r2SCAN run on trigonal Li2TaN2 (space group P-3m1) finished: formation energy per atom = -1.0 eV per atom
PBE run on LiCu2Be3 (space group P6/mmm) finished: formation energy per atom = 0.0 eV per atom
r2SCAN run on rhombohedral LiZrS2 (space group R-3m) finished: formation energy per atom = -1.8 eV per atom
r2SCAN run on MgCoB (space group Pnma) finished: formation energy per atom = -0.1 eV per atom
PBE run on Tc2PdAl2 (space group I4/mmm) finished: formation energy per atom = -0.6 eV per atom
r2SCAN run on cubic YMgHg2 (space group Fm-3m) finished: formation energy per atom = -0.5 eV per atom
r2SCAN+D4 run on orthorhombic BC6N (space group P222_1) finished: formation energy per atom = 0.0 eV per atom
r2SCAN+rVV10 run on trigonal K4Hg3Sn3F18 (space group P-3) finished: formation energy per atom = -2.6 eV per atom
r2SCAN run on monoclinic AgPb2InS4 (space group C2/m) finished: formation energy per atom = -0.6 eV per atom
r2SCAN run on cubic Sn3SbP4 (space group Pm-3m) finished: formation energy per atom = 0.0 eV per atom
rev-vdW-DF2 run on Bi4SnTe7 (space group P-3m1) finished: formation energy per atom = -0.2 eV per atom [experiment: formation enthalpy = -255.8 kJ/mol (298 K, EMF)]
r2SCAN run on rhombohedral KNaSn2O3 (space group R32) finished: formation energy per atom = -1.6 eV per atom
r2SCAN+rVV10 run on rhombohedral AuBiPo2 (space group R-3m) finished: formation energy per atom = 0.0 eV per atom
r2SCAN run on tetragonal Sr5HgGe2 (space group I4/mcm), no spin finished: formation energy per atom = -0.6 eV per atom
PBE run on hexagonal LiBaAu (space group P-6m2) finished: formation energy per atom = -0.5 eV per atom
r2SCAN+rVV10 run on trigonal Mg3Ga4Se6S3 (space group P-3m1) finished: formation energy per atom = -1.1 eV per atom